First-principles data

Calculations on the (001) face of SnGeSi (space group No. 12) (5.3 Å film with H-terminated surfaces) with DFT (PBEsol) yield a slab thickness between the outermost non-H nuclei of 4.799 angstrom and a smallest separation between two non-hydrogen atoms of 2.335 angstrom.
With DFT (PBEsol), we obtain for Ge2Bi2Te5 (space group No. 8) (remark: doubtful: the k-mesh, or the interpolation on it, may be too coarse) a calculated energy gap of 0.3 eV.
Calculations on the (110) surface of fcc Ca (space group Fm-3m) (13.5 Å film) with DFT (PBEsol) yield a height difference between the highest and lowest nuclei in the film of 11.41 angstrom.
With PBE+D3(BJ), we obtain for VOClBr (space group Imm2) an average DOS within approximately ±0.2 eV of the Fermi level of 0.348 states/eV per atom, a Fermi-surface average of vF of 1.381 10⁵ m/s, a spin polarisation in the vicinity of the Fermi level of 99.96 % and a largest single-site spin moment (m_max) of 1.059 Bohr magnetons.